DFT results

[r2SCAN meta-GGA] TiMnFe4 [P-3m1], (01-12) surface: work function = 4.51 eV
[r2SCAN meta-GGA] Ir7Fe5(061) surface [Cmmm]: work function = 5.11 eV
[r2SCAN+rVV10] Sn3Zr5B(10-10) surface [P63/mcm]: work function = 4.40 eV
[DFT-LDA] Heusler AlAu2Sc(110) surface: work function = 4.20 eV
[r2SCAN meta-GGA] Pd5Au2Sn [I4/mmm], (116) surface: work function = 4.93 eV
[r2SCAN meta-GGA] CrB-type nickel monoboride(110) surface, spin-restricted: work function = 4.81 eV
[r2SCAN meta-GGA] WHfN2(110) surface [P4/mmm]: work function = 2.83 eV
[r2SCAN meta-GGA] Ga5CoGd(102) surface [P4/mmm]: work function = 4.14 eV
[r2SCAN meta-GGA] VRh8 [I4/mmm], (211) surface: work function = 4.63 eV
[r2SCAN meta-GGA] NiAs-type ScTe [P63/mmc], (10-12) surface: work function = 3.15 eV
[r2SCAN+rVV10] CeMo6S8 [R-3], (01-12) surface: work function = 5.12 eV
[r2SCAN meta-GGA] MoW7(12-32) surface [R-3m]: work function = 4.27 eV
[r2SCAN meta-GGA] elemental lead(331) surface [Fm-3m]: work function = 3.81 eV; vs measured: Pb (Fm-3m): work function = 4.05 eV (photoelectric)
[r2SCAN meta-GGA] Fe3Zn5 [Cmmm], (221) surface: work function = 4.63 eV
[r2SCAN meta-GGA] Cu2RbS3(110) surface [C2/m]: work function = 4.43 eV
[DFT (PBEsol)] CuAuSn [I4/mmm], (110) surface: work function = 4.52 eV
[r2SCAN meta-GGA] Au3SrGe(100) surface [P4/nmm]: work function = 4.09 eV
[r2SCAN meta-GGA] FeTiSb(100) surface [F-43m]: work function = 3.31 eV
[r2SCAN meta-GGA] AlCoSi(001) surface [P21/m], spin-restricted: work function = 3.89 eV
[r2SCAN meta-GGA] Hf3Se4(21-30) surface [P63/m]: work function = 4.31 eV
[DFT (PBEsol)] Y3Ni3Ga8 [Immm], (100) surface, no spin: work function = 4.07 eV
[r2SCAN meta-GGA] PbNi2Sc2(101) surface [Cmmm], spin-restricted: work function = 3.81 eV
[r2SCAN meta-GGA] InPd2Sr(10-12) surface [P63/mmc]: work function = 3.47 eV
[r2SCAN meta-GGA] Al4GaFe5(111) surface [P4/mmm]: work function = 4.51 eV
[r2SCAN meta-GGA] GaV8(5-4-13) surface [R-3]: work function = 3.98 eV
[r2SCAN meta-GGA] Ta2Si [I4/mcm], (112) surface: work function = 4.08 eV
[r2SCAN meta-GGA] GeMoO4(001) surface [C2/m]: work function = 5.16 eV
[r2SCAN meta-GGA] Ti3C(103) surface [Immm]: work function = 3.78 eV
[r2SCAN meta-GGA] MoVZr(011) surface [Imma]: work function = 2.99 eV
[r2SCAN meta-GGA] Sn5Se6(131) surface [C2/m]: work function = 4.72 eV
[r2SCAN meta-GGA] CoIr5 [Cmmm], (151) surface: work function = 5.22 eV
[r2SCAN meta-GGA] Ti2MnFe3 [P63/mmc], (10-12) surface: work function = 3.79 eV